Calculated properties

rVV10 gives Sc2Bi3SbTe9 in Cm a theoretical largest eigenvalue gap in the neighborhood of the Fermi level of 0.735 eV and a theoretical energy separation between the highest filled and lowest empty states of 0.735 eV.
r2SCAN+rVV10 predicts that a two-dimensional crystal of Sb2CrS6 in C2/m (2 layers) has an average nearest-neighbor distance of 2.469 Å, a thickness d from the bottommost to the topmost atom of 8.903 Å and an average spacing between adjacent layers of 5.869 Å.
OFR2 predicts that Sc3AuO in I4/mcm has a density of states N(E) averaged over approximately EF ± 0.4 eV of 0.419 states/eV per atom.
r2SCAN+SOC predicts that an AlRuZr4C2(11-20) slab in P-6m2 (4.9 Å film) has a work function φ of 3.38 eV.
DFT-r2SCAN gives Mn10B4GaGe in I422 a D_calc of 7.071 g/cc, an average nearest-neighbor distance of 2.152 Å, an a-axis length of 5.643 Å, a lattice constant c of 10.84 Å, an average distance d_avg from Ga to the 10 nearest atoms of 2.512 Å and an average distance d_avg from Ge to the 10 nearest atoms of 2.507 Å.
DD-RSH-CAM gives O substituting for F in MgTl2MnF6 in Fm-3m (1 in 18) a theoretical energy separation between the highest filled and lowest empty states of 4.366 eV, a total magnetic moment per cell of 14 μB and a maximum local spin moment of 4.559 μB.
DFT-r2SCAN gives an AlNaPo2(101) slab in I4/mcm (10.7 Å film) a specific surface energy of 0.36 J/m^2.
SCAN+rVV10 predicts that a KN3(11-20) slab in R-3m (6.2 Å film) has a conduction band minimum below the vacuum level of 0.67 eV.